Simulation summary

DFT-PBEsol run on Li1 N1 Se1 Th1 (R-3m, rhombohedral) finished: elastic-constant Debye temperature T_D = 311.5 K
DFT-PBEsol run on CuCd2AlSe4 (copper cadmium aluminum selenide) (I-42m, tetragonal) finished: elastic-constant Debye temperature T_D = 226.0 K
DFT-PBEsol run on Ba5 S1 Se4 (Immm, orthorhombic) finished: elastic-constant Debye temperature T_D = 220.5 K, harmonic average of the effective mass of holes over crystal directions = 0.479 m0
DFT-HSE06 run on Al4NP2As (P-4m2) finished: elastic-constant Debye temperature T_D = 545.1 K
DFT-HSE06 run on Hg2SiS4 (I-42m) finished: elastic-constant Debye temperature T_D = 198.5 K
DFT-PBEsol run on intermetallic Ag3Ga (P-6m2, hexagonal) finished: elastic-constant Debye temperature T_D = 242.4 K
PET-OMat-S (machine-learned potential) run on intermetallic Ba3CaSn2Bi2 (Fmmm, orthorhombic) finished: elastic-constant Debye temperature T_D = 130.5 K
PET-OMat-S (machine-learned potential) run on TiFe4S4 (titanium iron sulfide) (I4/m, tetragonal) finished: elastic-constant Debye temperature T_D = 328.4 K
PET-OMAD-S (machine-learned potential) run on MgSeO4 (magnesium selenate) (I-4, tetragonal) finished: elastic-constant Debye temperature T_D = 236.4 K
DFT-PBEsol run on Al2BiSbTe4 (P2/m) finished: elastic-constant Debye temperature T_D = 180.0 K
PET-OMat-S (machine-learned potential) run on As2 In5 N2 P1 (Cm, monoclinic) finished: elastic-constant Debye temperature T_D = 274.2 K
DFT-PBEsol run on intermetallic MnCoNiAl (F-43m, cubic) finished: elastic-constant Debye temperature T_D = 522.3 K
DFT-PBEsol run on TaNbWSi6 (P2) finished: elastic-constant Debye temperature T_D = 592.7 K
DFT-PBEsol run on Cu4 Lu4 O4 S1 Se3 (P4mm, tetragonal) finished: elastic-constant Debye temperature T_D = 289.2 K
DFT-PBEsol run on Pb2AlTaO6 (lead aluminum tantalum oxide) (R-3, rhombohedral) finished: elastic-constant Debye temperature T_D = 452.4 K
DFT-PBEsol run on Ta2WMoAs4 (tantalum tungsten molybdenum arsenide) (Amm2, orthorhombic) finished: elastic-constant Debye temperature T_D = 408.5 K
DFT-PBEsol run on Nb8Ga (Fmmm) finished: elastic-constant Debye temperature T_D = 318.8 K
SG4 run on LaYO2H2 (P-4m2), 1 + 1 superlattice finished: elastic-constant Debye temperature T_D = 485.3 K
DFT-PBEsol run on KNaZn2Sb2 (potassium sodium zinc antimonide) (P-3m1, trigonal) finished: elastic-constant Debye temperature T_D = 229.9 K
HSE03+SOC run on LiSr2CuO4 (lithium strontium copper oxide) (P4/mmm, tetragonal) finished: elastic-constant Debye temperature T_D = 464.3 K
DFT-PBEsol run on CsKNaP (cesium potassium sodium phosphide) (P-3m1, trigonal) (remark: doubtful: it relaxed to a cell whose proportions differ from the given one's by over 8%) finished: elastic-constant Debye temperature T_D = 167.1 K
DFT-HSE06 run on NbRuGe (niobium ruthenium germanide) (P-6m2, hexagonal) finished: elastic-constant Debye temperature T_D = 430.1 K
PBEsol+U run on Li2BaTiO4 (lithium barium titanium oxide) (I-42m, tetragonal) finished: elastic-constant Debye temperature T_D = 394.7 K
DFT-r2SCAN run on CaSn3Te4 (Pm-3m) finished: elastic-constant Debye temperature T_D = 220.5 K